Simulation summary

Ga2Al3 in Immm, (010) surface, 10.3 Å film by DFT-PBEsol -> surface energy γ 0.84 J/m2
rock-salt TiN in Fm-3m, neutral Ti vacancy, 32-atom cell by DFT-PBEsol -> average nearest-neighbor outward relaxation at the defect site 0.035 Å, largest displacement of a host atom 0.057 Å